Calculated properties

With transition-state theory on r2SCAN+rVV10, we obtain for the reaction O-GaEt2* + H2O → O-GaEt(OH)* + C2H6 (co-reactant's ligand exchange; following O-H* + GaEt3 → O-GaEt2* + C2H6; the grafted Ga is bonded to one O and one OH of the surface) on hydroxyl-covered β-Ga2O3(010) surface bearing 5.8 terminal and 5.8 bridging OH groups nm⁻² (1.37 nm² cell) (remark: this method missed its lab check on barriers; a higher saddle may lie on the way; a lower path may exist; the barrier may be largely the molecule's release from another site) a log10(k/s⁻¹) from the adsorbed state at 400 °C of 3.4.
Calculations on the reaction SiCl2OCH(CH2N(CH3)2)(CH3)* → dmap* + SiCl2* on Ni/Si-terminated NiSi(111) (dmap: 1-dimethylamino-2-propoxide) with RPBE//rev-vdW-DF2 (remark: not checked against measurements) yield an energy change of the surface reaction, each species adsorbed on its own of -0.50 eV.
Calculations on the gas-phase ion-pair formation e⁻ + AlH(nPr) → AlH⁻ + nPr⁺ (rearranged) + e⁻ with CCSD(T)//ωB97X-D3(BJ) (remark: not checked against measurements) yield a thermochemical threshold at 0 K of 8.79 eV.
With r2SCAN+rVV10, we obtain for the band of the C-H stretch of CH3 bonded to N (the 3rd highest in wavenumber of 5 such; one mode per cell) at the reacting site after the step Hf(NMe2)4 → Hf(NMe2)3* + NMe2* on bare Ru(0001) surface (1.0 nm² cell) (remark: the product may have lower forms) an average interatomic distance in the bonds that stretch of 1.105 Å and a Cartesian force constant of the bonded pair projected onto the bond axis of 26.6 eV/Å².
Calculations on splitting of MoO2(CH3)F* into co-products MoO2F* and CH3* on the (110) face of molybdenum with harmonic transition-state theory on rev-vdW-DF2 (remark: this method missed its lab check on barriers) yield a log₁₀ of the forward rate constant kf (s⁻¹) at 200 °C of 10.7, a log₁₀ of the forward rate constant kf (s⁻¹) at 300 °C of 11.2, a log₁₀ of the forward rate constant kf (s⁻¹) at 400 °C of 11.5 and a log10 of the backward rate constant in site⁻¹ s⁻¹ at 300 °C and unit coverages of 5.3.
With HISS, we obtain for a Si dangling bond (backed by two Si and one Ge, a model of the Pb1 centre) near the interface of SiO2 on Si0.75Ge0.25(001) pseudomorphic to Si (1.0 Å into the Si0.75Ge0.25 from interface 1, total charge 0, reaction: Si-H + H2O → Si-OH + H2) (remark: one path at one site in one model; not checked against measurements) an activation energy of the forward reaction of 2.35 eV.
Calculations on gaseous AsF3 (name: arsenic trifluoride) with r2SCAN-D4//ωB97X-D3(BJ) (remark: this method's mean absolute error is over its lab check's limit) yield a vertical ionization potential of 12.51 eV.
Calculations on the Li interstitial in bixbyite In2O3 (Ia-3, No. 206) (charge +1, no free-carrier scattering, 1e20 defects/cm³, 300 K, relaxation-time approximation) with r2SCAN + T-matrix and Boltzmann transport (remark: this method missed its lab check on dopants that give free carriers; the defect's scattering is probably a little low) yield a vibrational frequency below which modes carry 50% of the phonon heat flux of 1.5 THz and a phonon MFP at 50% thermal conductivity accumulation of 130 nm.